Computed values

Within DFT-r2SCAN, the C–S complex (Cᵢ–S_{Si}) in Si (Cs-symmetric defect, net charge +1) is found to have a C–S bond length at the defect (64-site supercell, single k-point) of 1.738 Å and a total magnetic moment (spin contribution) of 1 μB.